Simulation summary

Within transition-state theory on r2SCAN+rVV10, the reaction HfCl4 → HfCl3* + Cl* at a full inhibitor layer of (dimethylamino)trimethylsilane (bound by SiMe3(NMe2) → SiC5H14N* + ½ H2; 1.9 per nm²) on pristine Ru(0001) (1.57 nm² cell, gas at 10 Pa) (remark: not checked against measurements; from a constrained structure, not a true saddle; the inhibitors move aside, over an unknown barrier; the top may be a constrained point on the way into the layer; with estimated vibrations) is found to have an activation energy for reaction out of the adsorbed state from the Arrhenius equation at 250 °C of 0.54 eV, a log₁₀ of the Arrhenius prefactor for the surface reaction starting from the adsorbed state, in s⁻¹, at 250 °C of 13.0, a decadic logarithm of the rate coefficient in s⁻¹ for reaction out of the adsorbed state at 250 °C of 7.7, a log10 of the reverse rate constant in s⁻¹ at 250 °C of -5.3 and a log10 of the fraction of impinging molecules that react at 250 °C of -5.6.

Within transition-state theory on ωB97M-V//r2SCAN+rVV10, the reaction [C2H5O]* + HfCl4 → Cl* + [C2H5O]HfCl3 at a full inhibitor layer of ethanol (bound by EtOH + OH* → C2H5O* + H2O; 5.9 per nm²), less one molecule per cell, on amorphous HfO2 with 6.7 OH per 100 Å² of surface (1.19 nm² cell, gas at 10 Pa) (remark: not checked against measurements; from a constrained structure, not a true saddle; one patch of a glass that a learned potential made; the top may be a constrained point on the way into the layer; with estimated vibrations) is found to have an activation energy for reaction out of the adsorbed state from the Arrhenius equation at 250 °C of 0.12 eV, a decadic logarithm of the rate coefficient in s⁻¹ for reaction out of the adsorbed state at 250 °C of 10.9 and a log10 of the fraction of impinging molecules that react at 250 °C of -0.4.

The reaction Mo(MeCp)(CO)2(NO) → O* + C8H7MoNO2* (Mo(MeCp)(CO)2(NO) = dicarbonyl(methylcyclopentadienyl)(nitrosyl)molybdenum) at a full inhibitor layer of acetylacetone (enol) (bound by Hacac → C5H7O2* + ½ H2; 2.7 per nm²) on pristine W(110) (1.48 nm² cell, gas at 10 Pa) was studied in transition-state theory on r2SCAN+rVV10 (remark: not checked against measurements; from a constrained structure, not a true saddle; the top may be a constrained point on the way into the layer; with estimated vibrations), where its activation energy for reaction out of the adsorbed state from the Arrhenius equation at 250 °C equals 0.77 eV, its log₁₀ of the Arrhenius prefactor for the surface reaction starting from the adsorbed state, in s⁻¹, at 250 °C equals 9.3, its decadic logarithm of the rate coefficient in s⁻¹ for reaction out of the adsorbed state at 250 °C equals 1.8 and its log10 of the fraction of impinging molecules that react at 250 °C equals -11.1.

Within transition-state theory on r2SCAN+rVV10, the reaction thiophene → C4H3S* + H* (by C-H scission) on bare Cu(111) (0.88 nm² cell, gas at 10 Pa) (remark: this method missed its lab check on sticking probabilities) is found to have an activation energy for reaction out of the adsorbed state from the Arrhenius equation at 250 °C of 1.10 eV, a log₁₀ of the Arrhenius prefactor for the surface reaction starting from the adsorbed state, in s⁻¹, at 250 °C of 12.6, a decadic logarithm of the rate coefficient in s⁻¹ for reaction out of the adsorbed state at 250 °C of 2.0, a log10 of the reverse rate constant in s⁻¹ at 250 °C of 4.0 and a log10 of the fraction of impinging molecules that react at 250 °C of -6.6.

The reaction N-H* + Ru(tmm)(CO)3 → N-Ru(CO)3(tmm·H)* (Ru(tmm)(CO)3 = tricarbonyl(trimethylenemethane)ruthenium) at a full inhibitor layer of hexafluoroacetylacetone (enol) (bound by Hhfac + NH2* → C5HO2F6* + NH3; 1.7 per nm²), less one molecule per cell, on NH2/NH-terminated amorphous Si3N4 (4.3 NH2/nm², 4.3 NH/nm²) (1.16 nm² cell, gas at 10 Pa) was studied in transition-state theory on HSE06-D3(BJ)//r2SCAN+rVV10 (remark: not checked against measurements; its edge-sharing tetrahedra may be unusually reactive; one patch of a glass that a learned potential made; the slab has a lower form; with estimated vibrations), where its activation energy for reaction out of the adsorbed state from the Arrhenius equation at 250 °C equals 1.17 eV, its decadic logarithm of the rate coefficient in s⁻¹ for reaction out of the adsorbed state at 250 °C equals 1.7, its log10 of the reverse rate constant in s⁻¹ at 250 °C equals 4.4 and its log10 of the one-way (forward) rate per site in s⁻¹ at 250 °C, with no reverse reaction equals -4.9.

The reaction Mo(PhEt)2 → C16H19Mo* + H* (by C-H scission; Mo(PhEt)2 = bis(ethylbenzene)molybdenum) at a full inhibitor layer of (dimethylamino)trimethylsilane (bound by SiMe3(NMe2) → SiC5H14N* + ½ H2; 2.0 per nm²) on bare Mo(110) (1.54 nm² cell, gas at 10 Pa) was studied in transition-state theory on rev-vdW-DF2//r2SCAN+rVV10 (remark: not checked against measurements; an unconfirmed saddle; with estimated vibrations), where its activation energy for reaction out of the adsorbed state from the Arrhenius equation at 250 °C equals 1.00 eV, its decadic logarithm of the rate coefficient in s⁻¹ for reaction out of the adsorbed state at 250 °C equals 2.8 and its log10 of the reverse rate constant in s⁻¹ at 250 °C equals 2.0.

Within transition-state theory on HSE06-D3(BJ)//r2SCAN+rVV10, the reaction O-H* + Ru(EtCp)(NC4H4) → O-Ru(EtCp)* + pyrrole (Ru(EtCp)(NC4H4) = (ethylcyclopentadienyl)(pyrrolyl)ruthenium) at a full inhibitor layer of acetic acid (bound by AcOH + OH* → C2H3O2* + H2O; 3.4 per nm²) on amorphous SiO2 with 4.1 OH per 100 Å² of surface (1.45 nm² cell, gas at 10 Pa) (remark: not checked against measurements; from a constrained structure, not a true saddle; one patch of a glass that a learned potential made; the slab has a lower form; with estimated vibrations) is found to have an activation energy for reaction out of the adsorbed state from the Arrhenius equation at 250 °C of 2.59 eV, a decadic logarithm of the rate coefficient in s⁻¹ for reaction out of the adsorbed state at 250 °C of -13.2, a log10 of the reverse rate constant in s⁻¹ at 250 °C of 1.3 and a log10 of the fraction of impinging molecules that react at 250 °C of -24.8.

Within transition-state theory on ωB97M-V//r2SCAN+rVV10, the reaction O-H* + butanal → O-(butanal·H)* on amorphous WO3 with 4.1 OH per nm² (a model of tungsten's native oxide) (1.46 nm² cell, gas at 10 Pa) (remark: r2SCAN+rVV10 missed its lab check on sticking probabilities; one patch of a glass that a learned potential made) is found to have an activation energy for reaction out of the adsorbed state from the Arrhenius equation at 250 °C of 0.67 eV, a decadic logarithm of the rate coefficient in s⁻¹ for reaction out of the adsorbed state at 250 °C of 5.3, a log10 of the reverse rate constant in s⁻¹ at 250 °C of 11.0 and a log10 of the one-way (forward) rate per site in s⁻¹ at 250 °C, with no reverse reaction of 1.4.

The reaction Ru(EtCp)2 → C14H17Ru* + H* (by C-H scission, and then H2O leaves to the gas; Ru(EtCp)2 = bis(ethylcyclopentadienyl)ruthenium) at a full inhibitor layer of acetylacetone (enol) (bound by Hacac + OH* → C5H7O2* + H2O; 2.8 per nm²) on OH-covered Cu2O(100) (5.6 bridging OH per nm²), a model for native Cu oxide (1.43 nm² cell, gas at 10 Pa) was studied in transition-state theory on HSE06-D3(BJ)//r2SCAN+rVV10 (remark: not checked against measurements; with estimated vibrations), where its activation energy for reaction out of the adsorbed state from the Arrhenius equation at 250 °C equals 2.77 eV, its decadic logarithm of the rate coefficient in s⁻¹ for reaction out of the adsorbed state at 250 °C equals -12.6, its log10 of the reverse rate constant in s⁻¹ at 250 °C equals 9.7, its Arrhenius desorption energy E_des of the gaseous product, T = 250 °C equals 1.55 eV, its log10 k_des (k_des in s⁻¹) for the gaseous product at 250 °C equals 1.5 and its log10 of the one-way (forward) rate per site in s⁻¹ at 250 °C, with no reverse reaction equals -21.1.

The reaction MoCl4* + H2 → MoHCl3* + HCl on wurtzite CoO(0001) with 5.7 bridging OH per nm² (a model of cobalt's native oxide), carrying the product of MoCl5 → MoCl4* + Cl* (1.40 nm² cell, gas at 10 Pa) was studied in transition-state theory on rev-vdW-DF2//r2SCAN+rVV10 (remark: not checked against measurements; a lower path may exist; a spin crossing wasn't calculated; the precursor's own reaction is doubtful; this method nearly closes the oxide's gap), where its activation energy for reaction out of the adsorbed state from the Arrhenius equation at 250 °C equals 0.84 eV, its decadic logarithm of the rate coefficient in s⁻¹ for reaction out of the adsorbed state at 250 °C equals 4.6 and its log10 of the fraction of impinging molecules that react at 250 °C equals -12.6.

The reaction HfCl4 → HfCl3* + Cl* at a full inhibitor layer of butanethiol (bound by BuSH → C4H9S* + ½ H2; 6.1 per nm²), less one molecule per cell, on bare Co(0001) (1.47 nm² cell, gas at 10 Pa) was studied in transition-state theory on optB88-vdW//r2SCAN+rVV10 (remark: not checked against measurements; from a constrained structure, not a true saddle; the top may be a constrained point on the way into the layer; with estimated vibrations), where its activation energy for reaction out of the adsorbed state from the Arrhenius equation at 250 °C equals 1.10 eV, its decadic logarithm of the rate coefficient in s⁻¹ for reaction out of the adsorbed state at 250 °C equals 1.5, its log10 of the reverse rate constant in s⁻¹ at 250 °C equals 4.2 and its log10 of the one-way (forward) rate per site in s⁻¹ at 250 °C, with no reverse reaction equals -6.3.

The reaction MoCp2H2 → MoH(C5H5)2* + H* (MoCp2H2 = bis(cyclopentadienyl)dihydridomolybdenum) on native oxide of molybdenum, modeled as amorphous MoO3 with 4.1 OH per nm² (1.46 nm² cell, gas at 10 Pa) was studied in transition-state theory on optB88-vdW//r2SCAN+rVV10 (remark: r2SCAN+rVV10 missed its lab check on sticking probabilities; one patch of a glass that a learned potential made; the path was followed in a higher electronic state; with estimated vibrations), where its activation energy for reaction out of the adsorbed state from the Arrhenius equation at 250 °C equals 1.00 eV, its decadic logarithm of the rate coefficient in s⁻¹ for reaction out of the adsorbed state at 250 °C equals 4.2, its log10 of the reverse rate constant in s⁻¹ at 250 °C equals 12.3 and its log10 of the one-way (forward) rate per site in s⁻¹ at 250 °C, with no reverse reaction equals 3.9.

The reaction Si-H* + SiH2I2 → Si-I* + SiH3I on Si(100)-(2×1) with two H per dimer, one on each dimer atom (1.18 nm² cell, gas at 10 Pa) was studied in transition-state theory on r2SCAN+rVV10 (remark: this method missed its lab check on sticking probabilities), where its activation energy for reaction out of the adsorbed state from the Arrhenius equation at 250 °C equals 1.39 eV, its log₁₀ of the Arrhenius prefactor for the surface reaction starting from the adsorbed state, in s⁻¹, at 250 °C equals 13.1, its decadic logarithm of the rate coefficient in s⁻¹ for reaction out of the adsorbed state at 250 °C equals -0.3, its log10 of the reverse rate constant in s⁻¹ at 250 °C equals -2.4 and its log10 of the fraction of impinging molecules that react at 250 °C equals -14.8.

Within transition-state theory on optB88-vdW//r2SCAN+rVV10, the reaction [C4H9O3P]H* + MoO2Cl2 → [C4H9O3P]MoOCl2(OH)* at a full inhibitor layer of butylphosphonic acid (bound by BuPO3H2 → PC4H10O3* + ½ H2; 5.6 per nm²) on bare TiN(100) surface (1.78 nm² cell, gas at 10 Pa) (remark: not checked against measurements; a higher saddle may lie on the way; with estimated vibrations) is found to have an activation energy for reaction out of the adsorbed state from the Arrhenius equation at 400 °C of 2.64 eV, a decadic logarithm of the rate coefficient in s⁻¹ for reaction out of the adsorbed state at 400 °C of -9.3 and a log10 of the one-way (forward) rate per site in s⁻¹ at 400 °C, with no reverse reaction of -18.5.

The reaction [C8H17S]* + MoO2Cl2 → Cl* + [C8H17S]MoO2Cl at a full inhibitor layer of 1-octanethiol (bound by OctSH + OH* → C8H17S* + H2O; 4.5 per nm²) on amorphous Al2O3 with 7.2 OH per 100 Å² of surface (1.11 nm² cell, gas at 10 Pa) was studied in transition-state theory on optB88-vdW//r2SCAN+rVV10 (remark: not checked against measurements; from a constrained structure, not a true saddle; one patch of a glass that a learned potential made; the slab has a lower form; the top may be a constrained point on the way into the layer; with estimated vibrations), where its activation energy for reaction out of the adsorbed state from the Arrhenius equation at 400 °C equals 0.40 eV, its decadic logarithm of the rate coefficient in s⁻¹ for reaction out of the adsorbed state at 400 °C equals 9.2, its log10 of the reverse rate constant in s⁻¹ at 400 °C equals 6.9 and its log10 of the fraction of impinging molecules that react at 400 °C equals -4.5.

The reaction HfCpCl3 → HfCl3* + C5H5* (HfCpCl3 = trichloro(cyclopentadienyl)hafnium) on pristine Pt(111) (1.07 nm² cell, gas at 10 Pa) was studied in transition-state theory on optB88-vdW//r2SCAN+rVV10 (remark: r2SCAN+rVV10 missed its lab check on sticking probabilities; a lower path may exist; its electronic state is in doubt; the saddle covers only part of the step; with estimated vibrations), where its activation energy for reaction out of the adsorbed state from the Arrhenius equation at 250 °C equals 0.69 eV, its decadic logarithm of the rate coefficient in s⁻¹ for reaction out of the adsorbed state at 250 °C equals 6.1, its log10 of the reverse rate constant in s⁻¹ at 250 °C equals -8.0 and its log10 of the fraction of impinging molecules that react at 250 °C equals 0.0.